Calculated properties

B3LYP-D4/C-PCM predicts that the initial intermediate in aqueous-phase Si–O bond breaking by H₂F₃⁻ in the Si(OH)₂F–OSi(OH)₃ cluster model of SiO₂ (3 further explicit waters, etchant at 1 mol/L, associative path; at this point: adduct) has a Si-O distance (bond to the leaving group) of 1.663 Å.
B3LYP-D4/C-PCM predicts that the second transition state in the aqueous cleavage of the Si-O bond of SiF2-O in the ring SiF2O(SiH2O)2 (a cluster model of strained SiO2) by water (3 further explicit waters, in pure water, associative path; at this point: H transfer) has a Si-O distance (bond to the leaving group) of 1.754 Å and a magnitude of the imaginary frequency of 308 cm-1.
B3LYP-D4/C-PCM predicts that the first intermediate in the aqueous cleavage of the Si-O bond of Si(OSiH3)2(OH)-OSiH3 (a cluster model of SiO2) by water (helped by F⁻) (3 further explicit waters, etchant at 1 mol/L, associative path; at this point: adduct) has a Si-O distance (bond to the leaving group) of 1.733 Å.
B3LYP-D4/C-PCM gives the second intermediate in the aqueous cleavage of the Si-O bond of Si(CH3)(OH)2-OSiH3 (a cluster model of a low-k organosilicate) by HF with HCl (3 further explicit waters, etchant at 1 mol/L, its parts already together, associative path; at this point: adduct) a Si-O distance (bond to the leaving group) of 1.937 Å, a Si-F distance (new bond) of 1.690 Å and an angle between the new bond and the bond to the leaving group of 171 degrees.
B3LYP-D4/C-PCM gives the fourth transition state in the aqueous cleavage of the Si-O bond of Si(OH)F2-OSiH3 (a cluster model of SiO2) by HF2⁻ (6 further explicit waters, etchant at 1 mol/L, associative path; at this point: Si-O breaks) a Si-O distance (bond to the leaving group) of 2.535 Å and a magnitude of the imaginary frequency of 63 cm-1.
B3LYP-D4/C-PCM predicts that the third transition state in the aqueous cleavage of the Si-O bond of Si(CH3)2(OH)-OSiH3 (a cluster model of a low-k organosilicate) by HF (3 further explicit waters, etchant at 1 mol/L, associative path; at this point: Si-O breaks and H transfer) has a Si-O distance (bond to the leaving group) of 1.957 Å and a magnitude of the imaginary frequency of 342 cm-1.
B3LYP-D4/C-PCM predicts that the first intermediate in the aqueous cleavage of the Si-O bond of Si(OH)2F-OSi(OH)3 (a cluster model of SiO2) by water (3 further explicit waters, in pure water, associative path; at this point: adduct) has a Si-O distance (bond to the leaving group) of 1.644 Å.
B3LYP-D4/C-PCM predicts that the second transition state in the aqueous cleavage of the Si-O bond of Si(CH3)3-OSi(OH)3 (a cluster model of a silylated oxide or low-k film) by HO2⁻ (keeping its O-O bond) (3 further explicit waters, etchant at 1 mol/L, associative path; at this point: Si-O breaks) has a Si-O distance (bond to the leaving group) of 2.309 Å and a magnitude of the imaginary frequency of 83 cm-1.
B3LYP-D4/C-PCM gives the third transition state in the aqueous cleavage of the Si-O bond of Si(CH2NH2)(OH)2-OSiH3 (a cluster model of a low-k film or a silane's monolayer) by HF with H3O⁺ (3 further explicit waters, etchant at 1 mol/L, its parts already together, associative path; at this point: Si-O breaks) a Si-O distance (bond to the leaving group) of 2.261 Å and a magnitude of the imaginary frequency of 129 cm-1.
B3LYP-D4/C-PCM predicts that the 1st TS for Si-O cleavage with H₂F₃⁻(aq) as the etching species and the Si(OH)₃-OSi(OH)₃ cluster standing in for SiO₂ (3 further explicit waters, etchant at 1 mol/L, associative path; at this point: Si-F forms) has a Si-O distance (bond to the leaving group) of 1.654 Å, a magnitude of the imaginary frequency of 136 cm-1, a Si-F distance (forming bond) of 2.168 Å and an angle between the forming bond and the bond to the leaving group of 178 degrees.
B3LYP-D4/C-PCM gives the first intermediate in the aqueous cleavage of the Si-O bond of Si(OSiH3)2(OH)-OSiH3 (a cluster model of SiO2) by HF2⁻ with NH4⁺ (3 further explicit waters, etchant at 1 mol/L, its parts already together, associative path; at this point: adduct) a Si-O distance (bond to the leaving group) of 1.764 Å, a Si-F distance (new bond) of 1.746 Å and an angle between the new bond and the bond to the leaving group of 179 degrees.
B3LYP-D4/C-PCM gives the first transition state in the aqueous cleavage of the Si-O bond of Si(OH)2F-OSi(OH)3 (a cluster model of SiO2) by acetic acid (3 further explicit waters, etchant at 1 mol/L, associative path; at this point: Si-O forms) a Si-O distance (bond to the leaving group) of 1.620 Å, a magnitude of the imaginary frequency of 130 cm-1, a Si-O distance (forming bond) of 2.278 Å and an angle between the forming bond and the bond to the leaving group of 81 degrees.
B3LYP-D4/C-PCM predicts that the third transition state in the aqueous cleavage of the Si-O bond of SiF2-O in the ring SiF2O(SiH2O)4 (a cluster model of SiO2) by water (helped by H3PO4) (3 further explicit waters, etchant at 1 mol/L, associative path; at this point: Si-O breaks) has a Si-O distance (bond to the leaving group) of 2.183 Å and a magnitude of the imaginary frequency of 108 cm-1.
B3LYP-D4/C-PCM gives the first intermediate in the aqueous cleavage of the Si-O bond of Si(NHSiH3)(OSiH3)(OH)-OSiH3 (a cluster model of silicon oxynitride) by acid hydrolysis with H3O⁺ (3 further explicit waters, etchant at 1 mol/L, associative path; at this point: adduct) a Si-O distance (bond to the leaving group) of 1.637 Å.
ωB97X-D3(BJ) gives the Si(OCH₃)₃(CH₂CH₂CH₃)···SiF(OSiH₃)₃ reactant complex on the gas-phase pathway to SiF(OCH₃)₂(CH₂CH₂CH₃) + Si(OCH₃)(OSiH₃)₃ (singlet; second reactant: a molecular model of a fluoride; surface modeled: silica) a Si-O distance (bond that the reaction forms) of 3.12 Å and a Si-O Mayer bond order (bond that the reaction forms) of 0.00.
B3LYP-D4/C-PCM gives the first transition state in the aqueous cleavage of the Si-O bond of SiH2(OH)-OSiH3 (a cluster model of hydrogen silsesquioxane) by H3PO4 (3 further explicit waters, etchant at 1 mol/L, associative path; at this point: Si-O forms) a Si-O distance (bond to the leaving group) of 1.668 Å, a magnitude of the imaginary frequency of 82 cm-1, a Si-O distance (forming bond) of 2.192 Å and an angle between the forming bond and the bond to the leaving group of 83 degrees.
B3LYP-D4/C-PCM gives the third transition state in the aqueous cleavage of the Si-O bond of SiF3-OSiH3 (a cluster model of SiO2) by F⁻ (3 further explicit waters, etchant at 1 mol/L, associative path; at this point: 3 H transfers) a Si-O distance (bond to the leaving group) of 1.813 Å and a magnitude of the imaginary frequency of 527 cm-1.
B3LYP-D4/C-PCM predicts that the third transition state in the aqueous cleavage of the Si-O bond of Si(OH)3-OSi(OH)F2 (a cluster model of SiO2) by acid hydrolysis with H3O⁺ (3 further explicit waters, etchant at 1 mol/L, associative path; at this point: Si-O breaks and H transfer) has a Si-O distance (bond to the leaving group) of 2.170 Å and a magnitude of the imaginary frequency of 169 cm-1.
B3LYP-D4/C-PCM gives the third transition state (TS3) on the pathway in which NH₂O⁻ attacks Si(OSiH₃)F₂-OSiH₃ (a cluster representing SiO₂) in water and cleaves its Si–O bond (3 further explicit waters, etchant at 1 mol/L, associative path; at this point: Si-O breaks) a Si-O distance (bond to the leaving group) of 2.719 Å and a magnitude of the imaginary frequency of 109 cm-1.
B3LYP-D4/C-PCM predicts that the third intermediate in the aqueous cleavage of the Si-O bond of Si(OSiH3)2(OH)-OSiH3 (a cluster model of SiO2) by HF with HCl (3 further explicit waters, etchant at 1 mol/L, its parts already together, associative path; at this point: adduct) has a Si-O distance (bond to the leaving group) of 1.967 Å, a Si-F distance (new bond) of 1.692 Å and an angle between the new bond and the bond to the leaving group of 177 degrees.
B3LYP-D4/C-PCM predicts that the third transition state in the aqueous cleavage of the Si-O bond of Si(OH)3-OHf(OH)3 (a cluster model of a silicate of Hf) by water (helped by H3PO4) (3 further explicit waters, etchant at 1 mol/L, associative path; at this point: Si-O breaks) has a Si-O distance (bond to the leaving group) of 2.309 Å and a magnitude of the imaginary frequency of 152 cm-1.
ωB97X-D3(BJ) predicts that gaseous SiOF⁻ (singlet, anion of: fluorooxosilicon) has a Si-O distance of 1.550 Å, a Si-F distance of 1.689 Å and a F-Si-O angle of 110 degrees.
B3LYP-D4/C-PCM predicts that the intermediate in the aqueous cleavage of the Si-O bond of Si(OH)2-O in the ring Si(OH)2O(Si(OH)2O)3 (a cluster model of SiO2) by OH⁻ (3 further explicit waters, etchant at 1 mol/L, associative path; at this point: adduct) has a Si-O distance (bond to the leaving group) of 1.674 Å.
B3LYP-D4/C-PCM predicts that the first transition state in the aqueous cleavage of the Si-O bond of Si(OH)2F-OSi(OH)3 (a cluster model of SiO2) by water (helped by acetic acid) (3 further explicit waters, etchant at 1 mol/L, associative path; at this point: Si-O forms) has a Si-O distance (bond to the leaving group) of 1.614 Å, a magnitude of the imaginary frequency of 156 cm-1, a Si-O distance (forming bond) of 2.319 Å and an angle between the forming bond and the bond to the leaving group of 85 degrees.
B3LYP-D4/C-PCM predicts that the fifth intermediate in the aqueous cleavage of the Si-O bond of Si(NH2)2(OH)-OSiH3 (a cluster model of silicon oxynitride) by water (helped by H3PO4) (3 further explicit waters, etchant at 1 mol/L, associative path; at this point: adduct) has a Si-O distance (bond to the leaving group) of 1.639 Å.
B3LYP-D4/C-PCM predicts that the fourth transition state in the aqueous cleavage of the Si-O bond of SiF3-OSiH3 (a cluster model of SiO2) by F⁻ with NH4⁺ (3 further explicit waters, etchant at 1 mol/L, its parts already together, associative path; at this point: Si-O breaks) has a Si-O distance (bond to the leaving group) of 2.778 Å and a magnitude of the imaginary frequency of 65 cm-1.
B3LYP-D4/C-PCM gives the third intermediate in the aqueous cleavage of the Si-O bond of Si(NH2)3-OSiH3 (a cluster model of silicon oxynitride) by water (helped by H3PO4) (3 further explicit waters, etchant at 1 mol/L, associative path; at this point: adduct) a Si-O distance (bond to the leaving group) of 1.645 Å.
B3LYP-D4/C-PCM predicts that the second transition state in the aqueous cleavage of the Si-O bond of SiF2-O in the ring SiF2O(SiH2O)4 (a cluster model of SiO2) by water (helped by H3PO4) (3 further explicit waters, etchant at 1 mol/L, associative path; at this point: H transfer) has a Si-O distance (bond to the leaving group) of 1.833 Å and a magnitude of the imaginary frequency of 570 cm-1.
B3LYP-D4/C-PCM gives intermediate IM2 in the attack of NH₃ on Si(OSiH₃)(OH)₂-OSiH₃ (a molecular model of SiO₂) leading to Si–O cleavage in water (3 further explicit waters, etchant at 1 mol/L, associative path; at this point: adduct) a Si-O distance (bond to the leaving group) of 1.727 Å, a Si-N distance (new bond) of 1.967 Å and an angle between the new bond and the bond to the leaving group of 90 degrees.
B3LYP-D4/C-PCM gives the first transition state in the aqueous cleavage of the Si-O bond of Si(CH2Cl)(OH)2-OSiH3 (a cluster model of a low-k film or a silane's monolayer) by OH⁻ (3 further explicit waters, etchant at 1 mol/L, associative path; at this point: Si-O forms and H transfer) a Si-O distance (bond to the leaving group) of 1.669 Å, a magnitude of the imaginary frequency of 158 cm-1, a Si-O distance (forming bond) of 2.382 Å and an angle between the forming bond and the bond to the leaving group of 175 degrees.
B3LYP-D4/C-PCM predicts that the first intermediate on the reaction profile for Si-O bond breaking in water with HF as the etchant (SiO₂ represented by the Si(OH)₂F-OSi(OH)₃ cluster) (3 further explicit waters, etchant at 1 mol/L, associative path; at this point: adduct) has a Si-O distance (bond to the leaving group) of 1.667 Å.
B3LYP-D4/C-PCM predicts that the first intermediate in the aqueous cleavage of the Si-O bond of Si(OH)3-OSi(OH)F2 (a cluster model of SiO2) by HF with H3O⁺ (3 further explicit waters, etchant at 1 mol/L, its parts already together, associative path; at this point: adduct) has a Si-O distance (bond to the leaving group) of 1.659 Å, a Si-F distance (new bond) of 1.688 Å and an angle between the new bond and the bond to the leaving group of 94 degrees.